At the DFT-r2SCAN level, CRu6Ti2 (#225) shows a density of states within about 0.2 eV of the Fermi energy of 0.856 states/eV per atom.

At the BEEF-vdW level, WPt7 (Fm-3m) shows a density of states within about 0.2 eV of the Fermi energy of 1.323 states/eV per atom.

According to LDA (VWN), CePt4In (F-43m) (+2% biaxial strain in the (001) plane) has a density of states within about 0.2 eV of the Fermi energy of 0.929 states/eV per atom.

According to DFT-HSE06, CoTa7 (#229) (at the lattice parameters of V7Co) has a density of states within about 0.2 eV of the Fermi energy of 0.506 states/eV per atom, a degree of spin polarisation around E_F of 11.20 % and a maximum atom-resolved spin moment of 1.248 μB.

At the DFT-HSE06 level, Co2NbNiSi5 (#156) shows a density of states within about 0.2 eV of the Fermi energy of 0.159 states/eV per atom.

According to WC, Cu2Mg3PtY3 (#189) (at a pressure of 4 GPa) has a density of states within about 0.2 eV of the Fermi energy of 0.984 states/eV per atom.

At the SG4 level, IrPd3Si4Zr2 (#115) (at the lattice parameters of Zr2IrNi3Si4) shows a density of states within about 0.2 eV of the Fermi energy of 0.347 states/eV per atom.

According to DFT-HSE06, Zn2GaAl (C2/m) (-2.4% biaxial strain in the (001) plane) (remark: doubtful: the k-mesh, or the interpolation on it, may be too coarse) has a density of states within about 0.2 eV of the Fermi energy of 0.257 states/eV per atom and a ⟨v_F⟩ of 15.25 10⁵ m/s.